With r²SCAN+rVV10, we obtain for interstitial Ti in rock-salt PbSe [Fm-3m] a minimum Ti–Se interatomic distance in charge state +3 of 2.52 Å and a minimum Ti–Se interatomic distance in charge state +2 of 2.46 Å.